DFT results

Rh(EtCp) adsorbed on Rh(111) precovered with 3.0 I per nm², 1.01 nm² cell / rev-vdW-DF2 (remark: this method missed its lab check on clean surfaces) / formation energy (against Rh(s), CH4(g) and H2(g)) 6.09 eV / change in adsorption energy from the clean surface (positive if weaker) 0.13 eV